GdTeCl [P4/nmm, tetragonal]
functional: DFT (PBEsol)
lowest optical phonon at the zone centre (negative if imaginary): 63.33 cm⁻¹

zinc-blende SiGe [F-43m], +3.6% shear strain between [001] and [110]
functional: DFT (r2SCAN)
lowest optical phonon at the zone centre (negative if imaginary): 408.2 cm⁻¹
mean lattice thermal conductivity at 300 K: 120.3 W/(m K)
mean lattice thermal conductivity at 300 K with a single isotope of each element: 181.0 W/(m K)

bismuth triselenide (Bi$_{2}$Se$_{3}$) [R$\bar{3}$c, rhombohedral]
functional: DFT (PBEsol)
lowest optical phonon at the zone centre (negative if imaginary): 28.76 cm⁻¹

Cd$_{8}$S$_{3}$SeTe$_{4}$ [P3m1, trigonal]
functional: DFT (PBEsol)
lowest optical phonon at the zone centre (negative if imaginary): 15.41 cm⁻¹
mean lattice thermal conductivity at 300 K: 3.113 W/(m K)
lattice thermal conductivity across the c axis at 300 K: 3.246 W/(m K)
lattice thermal conductivity along the c axis at 300 K: 2.847 W/(m K)
mean lattice thermal conductivity at 300 K with a single isotope of each element: 3.150 W/(m K)

zinc tin antimonide (ZnSnSb$_{2}$) [I$\bar{4}$2d, tetragonal], +3.6% biaxial strain in the (001) plane
functional: PET-OMAD-S (machine-learned potential)
lowest optical phonon at the zone centre (negative if imaginary): 41.68 cm⁻¹

MnPd2Pb [Fm-3m], -1.2% biaxial strain in the (001) plane
functional: DFT (r2SCAN)
lowest optical phonon at the zone centre (negative if imaginary): 84.41 cm⁻¹

aluminium tantalate (AlTaO$_{4}$) [P2/c, monoclinic], on the lattice of AlVO4
functional: DFT (r2SCAN)
lowest optical phonon at the zone centre (negative if imaginary): 127.8 cm⁻¹
mean electronic relative permittivity: 4.239
long-wavelength refractive index (mean over directions): 2.059

Pb$_{5}$SrTe$_{6}$ [C2/m, monoclinic], at 3 GPa
functional: DFT (PBEsol)
lowest optical phonon at the zone centre (negative if imaginary): 33.49 cm⁻¹

Al$_{2}$NP [Pmn2$_{1}$, orthorhombic], at 12 GPa
functional: DFT (PBEsol)
lowest optical phonon at the zone centre (negative if imaginary): 85.46 cm⁻¹

V3Pb [Pm-3n], on the lattice of V3Pt
functional: HISS
lowest optical phonon at the zone centre (negative if imaginary): 91.05 cm⁻¹

Lu1 Nb1 S4 [C2/c]
functional: DFT (PBEsol)
lowest optical phonon at the zone centre (negative if imaginary): 69.11 cm⁻¹

HgBaSbH [P4/nmm, tetragonal], on the lattice of BaHgAsH
functional: DFT (PBEsol)
lowest optical phonon at the zone centre (negative if imaginary): 41.31 cm⁻¹

L12-ordered Pt$_{3}$Co, +1.2% shear strain between [110] and [001]
functional: MEAM (force field)
lowest optical phonon at the zone centre (negative if imaginary): 123.1 cm⁻¹

MAX-phase SnHf$_{2}$N
functional: hybrid DFT (HSE06)
lowest optical phonon at the zone centre (negative if imaginary): 53.86 cm⁻¹

SnCuS$_{3}$ [R$\bar{3}$, rhombohedral], -1.5% uniaxial strain along [0001]
functional: r2SCAN+D3(BJ)
lowest optical phonon at the zone centre (negative if imaginary): 66.32 cm⁻¹

In$_{2}$P$_{2}$S$_{2}$Te$_{5}$Se [P1, triclinic]
functional: DFT (PBEsol)
lowest optical phonon at the zone centre (negative if imaginary): 26.15 cm⁻¹